Calculations on Li2Ta4O11 in R-3c with DD-r2SCANH with spin-orbit coupling yield a calculated electronic band gap of 5.64 eV.

Calculations on Y$_{4}$O$_{4}$S$_{3}$ in Amm2 with r2SCAN yield a heat of formation of -3.17 eV atom⁻¹.

With HSE06, we obtain for Mg2SnSiP4 in I-4 a calculated smallest direct gap of 2.34 eV.

With r2SCAN, we obtain for the (100) In$_{2}$Ga$_{4}$O$_{9}$ surface in C2/m a valence band maximum below the vacuum level of 6.96 eV.

Calculations on Li$_{4}$CuGa$_{3}$ in P$\bar{4}$m2 with r2SCAN yield a crystallographic density D$_{x}$ of 4.49 g/cm³, a formation energy with respect to competing phases of -13 meV per atom, an energy of cohesion of 2.68 eV atom⁻¹ and an electronic density of states at the Fermi level N(E$_{F}$) of 0.22 per eV per atom.

With r2SCAN, we obtain for the (110) La$_{2}$Rh$_{2}$Sn surface in P4/mbm a surface energy per unit area of 1.01 J m⁻².

With r2SCAN, we obtain for the (101) CuPtO$_{2}$ surface in Pmna a surface energy per unit area of 1.53 J m⁻².

With Boltzmann equation in r2SCAN, we obtain for LaZnSbO in P4/nmm a wave-like tunneling fraction of the lattice thermal conductivity at 300 K from the Boltzmann transport equation with r2SCAN of 3.41 %, a κ$_{L}$,max/κ$_{L}$,min at 300 K (r2SCAN, BTE) of 3.33, a minimum over directions of the lattice thermal conductivity κ$_{l}$ at 300 K from r2SCAN Boltzmann transport of 1.44 W/m-K, a ⟨Γ/ω⟩ (phonon BTE, r2SCAN, 300 K) of 2.52 % and an average lattice thermal conductivity at 300 K from the Boltzmann transport equation with r2SCAN of 3.68 W/m-K.